{"formula": "substitutional Mo on the Ti site 4.2 Å below the Si-terminated C49-TiSi2(021) surface", "case": "axes a < c < b", "xc": "rev-vdW-DF2", "remark": "the real surface would probably be partly covered by its own adatoms", "height of Mo above the clean surface's top atoms [Å]": -4.21, "displacement of Mo from the lattice site [Å]": 0.07, "distance from Mo to the nearest Si [Å]": 2.57, "Bader charge of Mo [e]": 0.21, "largest displacement of a host atom [Å]": 0.09}